Crystal & Symmetry & Case & Method & Result & measured \\
\hline
ordered ZnGe$_{0.5}$Si$_{0.5}$N$_2$ & Pc, #7 & - & PET-MAD-S 1.6 (machine-learned potential) & shear modulus (Hill average) 112.2 GPa; Young's modulus (Hill average) 281.2 GPa & - \\
cubic perovskite lead metastannate & - & - & PBEsol & shear modulus (Hill average) 89.14 GPa; Young's modulus (Hill average) 225.0 GPa; elastic constant C11 294.4 GPa; elastic constant C12 89.36 GPa; elastic constant C44 81.18 GPa & - \\
Co8GeSi7 & Cm & - & MACE-MPA-0 (machine-learned potential) & shear modulus (Hill average) 82.93 GPa; Young's modulus (Hill average) 215.2 GPa; Poisson's ratio (Hill average) 0.297; longitudinal speed of sound in a polycrystal 6.654 km/s; transverse speed of sound in a polycrystal 3.573 km/s; elastic Debye temperature 521.2 K & - \\
B1 aluminium nitride & - & - & rev-vdW-DF2 & shear modulus (Hill average) 222.3 GPa; Young's modulus (Hill average) 513.4 GPa; elastic constant C11 422.9 GPa; elastic constant C12 160.4 GPa; elastic constant C44 316.4 GPa & AlN (P63mc): shear modulus = 137 GPa (ceramic, 298 K, hot-pressed), Young's modulus = 340 GPa (ceramic, 98% AlN) \\
Al$_3$AsSb$_2$ & P3m1, #156 & - & PBEsol+D3 & shear modulus (Hill average) 31.38 GPa; Young's modulus (Hill average) 80.34 GPa; elastic constant C11 107.5 GPa; elastic constant C12 38.96 GPa; elastic constant C13 34.09 GPa & - \\
ordered Cd$_{0.5}$Hg$_{0.5}$S & P-4m2, #115 & - & PBE+D3(BJ) & shear modulus (Hill average) 14.61 GPa; Young's modulus (Hill average) 40.42 GPa; elastic constant C11 83.54 GPa; elastic constant C12 37.59 GPa; elastic constant C13 52.50 GPa & - \\
HfSSe & P3m1 & - & optB88-vdW & shear modulus (Hill average) 25.45 GPa; Young's modulus (Hill average) 62.65 GPa; elastic constant C11 133.9 GPa; elastic constant C12 27.28 GPa; elastic constant C13 11.30 GPa & - \\
cubic germanium(II) sulfide & Fm-3m, #225 & - & PBE+SOC & shear modulus (Hill average) 48.49 GPa; Young's modulus (Hill average) 116.5 GPa; elastic constant C11 170.6 GPa; elastic constant C12 12.12 GPa; elastic constant C44 34.51 GPa; Poisson's ratio (Hill average) 0.201 & - \\
ordered Ga$_{0.5}$Al$_{0.5}$P$_{0.5}$Sb$_{0.5}$ & Pmm2, #25 & - & PBEsol & shear modulus (Hill average) 37.15 GPa; Young's modulus (Hill average) 93.82 GPa & - \\
rock-salt lanthanum monoarsenide & - & - & LDA & shear modulus (Hill average) 46.33 GPa; Young's modulus (Hill average) 115.7 GPa; elastic constant C11 184.4 GPa; elastic constant C12 23.08 GPa; elastic constant C44 31.40 GPa & - \\
ScAl2 & Fd-3m & on the lattice of ScCo2 & PET-OMat-S (machine-learned potential) & shear modulus (Hill average) 153.6 GPa; Young's modulus (Hill average) 381.3 GPa; elastic constant C11 453.7 GPa; elastic constant C12 142.0 GPa; elastic constant C44 152.1 GPa; Poisson's ratio (Hill average) 0.241 & - \\
CoMn$_7$ & Im-3m, #229 & - & PET-OMat-S (machine-learned potential) & shear modulus (Hill average) 33.78 GPa; Young's modulus (Hill average) 93.20 GPa; elastic constant C11 129.9 GPa; elastic constant C12 128.5 GPa; elastic constant C44 109.3 GPa; Poisson's ratio (Hill average) 0.380 & - \\
Li3Sb & Fm-3m & - & r2SCAN & shear modulus (Hill average) 27.97 GPa; Young's modulus (Hill average) 65.78 GPa; elastic constant C11 48.89 GPa; elastic constant C12 26.31 GPa; elastic constant C44 50.48 GPa & - \\
VTiHfN$_3$ & P-3m1, #164 & P-3m1 ordered phase, 33% dissimilar pairs & SevenNet-l3i5 (machine-learned potential) & shear modulus (Hill average) 99.84 GPa; Young's modulus (Hill average) 266.6 GPa; highest zone-centre vibration of the computed cell 610.5 cm⁻¹; energy relative to the P3m1 order -20.74 meV/atom; Poisson's ratio (Hill average) 0.335; longitudinal speed of sound in a polycrystal 6.749 km/s & - \\
CrWGe$_2$Si$_2$ & Amm2, #38 & - & MACE-MPA-0 (machine-learned potential) & shear modulus (Hill average) 127.0 GPa; Young's modulus (Hill average) 305.4 GPa & - \\
VZrTe$_8$ & P422, #89 & - & PET-OMat-S (machine-learned potential) & shear modulus (Hill average) 20.21 GPa; Young's modulus (Hill average) 48.97 GPa; elastic constant C11 71.89 GPa; elastic constant C12 8.36 GPa; elastic constant C13 10.71 GPa; elastic constant C33 53.35 GPa & - \\